Calculated properties

MACE-MPA-0 (machine-learned potential) gives Nb3Ru6AlNi2 (space group Immm, no. 71) a compression modulus of 249 GPa.

PET-OMAD-S (machine-learned potential) gives LuBi3Mo4N12 (space group C2, no. 5) a ΔEf of -0.20 eV/atom.